Simulation summary

Cr₃Al (Fm-3m, cubic) was studied in DFT-HSE06 (remark: doubtful), where its magnetization M equals 0.75 μB/atom. Within DFT-r2SCAN, EuMg2Au (Cmcm) is found to have a magnetization M of 1.81 μB/atom. Zr₃MoS₄Se₂Te₂ (P1, triclinic) was studied in PBEsol+SOC, where its magnetization M equals 0.14 μB/atom. SnV₃C₂Ge₂ (Pmm2, orthorhombic) was studied in PBEsol+SOC, where its magnetization M equals 0.15 μB/atom.